As measured, unstrained BAs (F-43m) has a band gap of 1.8 eV (approximate value).
Task: estimate the BEEF-vdW result for cubic boron arsenide (shear strain of +3.6% between the [110] and [001] directions).
Answer: calculated energy gap 1.16 eV

Q: What does HSE06+D3(BJ) give for Sr$_{3}$Bi$_{2}$Se$_{6}$ (R$\bar{3}$m) (-1.5% axial strain in the [1$\bar{1}$00] direction)?
A: The calculated energy gap is 1.32 eV.